1. rhombohedral NaSrPb₃B₃N₆ in No. 166: SCAN (remark: doubtful: it includes the strain energy of another functional's geometry) mixing energy relative to NaSr₄B₃N₆ and NaPb₄B₃N₆ in the Im-3m structure -6.100 meV atom⁻¹